DFT results

Calculations on CaB2C2 [Pnnm, No. 58] with PET-OMAD-S (machine-learned potential) yield a formation energy of -0.24 eV atom⁻¹. Calculations on KRbTe [F-43m, No. 216] with DFT (r2SCAN) yield a formation energy of -1.21 eV atom⁻¹. With DFT (PBEsol), we obtain for Ag3TiF7 [R3m, No. 160] a formation energy of -2.02 eV atom⁻¹. Calculations on TaV2W3 [Amm2, No. 38] with DFT (r2SCAN) yield a formation energy of -0.05 eV atom⁻¹. Calculations on Cd4Se2STe [Pm, No. 6] with hybrid DFT (HSE06) yield a formation energy of -0.71 eV atom⁻¹. Calculations on In2B2PSb3 [R3m] with DFT (r2SCAN) yield a formation energy of 0.19 eV atom⁻¹. Calculations on CsNaCdO2 [C2/m, No. 12] with DFT (LDA) (remark: doubtful: it includes the strain energy of another functional's geometry) yield a formation energy of -1.36 eV atom⁻¹. With PET-OMAD-S+D3(BJ) (machine-learned potential), we obtain for ZrRhAs [F-43m, No. 216] a formation energy of -1.02 eV atom⁻¹. With PET-OMAD-S (machine-learned potential), we obtain for Rb2TiBr4Cl2 [I4/mmm] a formation energy of -1.70 eV atom⁻¹. Calculations on InGaAsSb [R3m] with WC (remark: doubtful: it includes the strain energy of another functional's geometry) yield a formation energy of -0.08 eV atom⁻¹. With DFT (PBEsol), we obtain for Sc2NS [P63/mmc] a formation energy of -2.04 eV atom⁻¹. Calculations on Hf3PtCu2 [P4/mmm, No. 123] with DFT (r2SCAN) yield a formation energy of -0.42 eV atom⁻¹. Calculations on BiInSe2 [R3m, No. 160] with AM05 (remark: doubtful: it includes the strain energy of another functional's geometry) yield a formation energy of -0.34 eV atom⁻¹. With WC, we obtain for TaV3Ga2C2 [P3m1, No. 156] (remark: doubtful: it includes the strain energy of another functional's geometry) a formation energy of -0.58 eV atom⁻¹. Calculations on MgZn5CdSe7 [Cm, No. 8] with MACE-MPA-0 (machine-learned potential) yield a formation energy of -0.78 eV atom⁻¹. With r2SCAN+D3(BJ)-ATM, we obtain for Na3YP2O8 [C2/m, No. 12] (remark: doubtful: it includes the strain energy of another functional's geometry) a formation energy of -2.81 eV atom⁻¹. Calculations on RbAuC2 [P4/mmm, No. 123] with DFT (PBEsol) yield a formation energy of 0.27 eV atom⁻¹. With rev-vdW-DF2, we obtain for Sr2CuN2 [I4/mmm] (remark: doubtful: it includes the strain energy of another functional's geometry) a formation energy of -0.57 eV atom⁻¹. Calculations on Fr2PdH6 [Fm-3m, No. 225] with DFT (r2SCAN) yield a formation energy of -0.26 eV atom⁻¹. With MACE-MPA-0 (machine-learned potential), we obtain for CoAg7 [Fmmm, No. 69] a formation energy of 0.18 eV atom⁻¹. With PET-OMat-S (machine-learned potential), we obtain for TiNiCuIn [F-43m, No. 216] a formation energy of -0.26 eV atom⁻¹. With DFT (r2SCAN), we obtain for Mg3CdO2S2 [C2, No. 5] a formation energy of -1.88 eV atom⁻¹. With AM05, we obtain for NaBeP [P-6m2, No. 187] a formation energy of -0.39 eV atom⁻¹. With DFT (PBEsol), we obtain for Ag2In2TeSe3 [C2, No. 5] a formation energy of -0.33 eV atom⁻¹. Calculations on Hf2SiO [P63/mmc, No. 194] with DFT (PBEsol) yield a formation energy of -1.43 eV atom⁻¹. With PET-OMAD-S (machine-learned potential), we obtain for TaRuRhAl [I-4m2] a formation energy of -0.69 eV atom⁻¹. Calculations on SrOsIrSe6 [P312, No. 149] with hybrid DFT (HSE06) yield a formation energy of -0.45 eV atom⁻¹. Calculations on L12 CrPd3 with rSCAN (remark: not the ground state) yield a formation energy of -0.13 eV atom⁻¹. With PET-OMat-S (machine-learned potential), we obtain for B4P2AsSb [P3m1] a formation energy of 0.01 eV atom⁻¹. With rVV10, we obtain for SbAsTe3 [C2/m, No. 12] a formation energy of -0.04 eV atom⁻¹. Calculations on Hg2Zn5STe6 [R3m, No. 160] with DFT (r2SCAN) yield a formation energy of -0.46 eV atom⁻¹. Calculations on germanium carbide (GeC) [Ama2, No. 40] with DFT (PBEsol) yield a formation energy of 0.82 eV atom⁻¹.